Simulation summary

Q: What does r²SCAN+rVV10 give for a slab model of the monoclinic HfO<sub>2</sub> (001) surface (P21/c, free-standing, 6 cation layers) (2×1, bare, 2 In for Hf and 1 O vacancy per cell (53 Å²), dopants in the cation layer just beneath the outermost one) (remark: not checked against measurements)?
A: The In solution energy with bixbyite In<sub>2</sub>O<sub>3</sub> as the In source and monoclinic HfO<sub>2</sub> as the sink is 0.912 eV per In and the Δ(E<sub>vac</sub>,near − E<sub>vac</sub>,far) on doping (faces near to and far from the dopants) is 0.37 eV.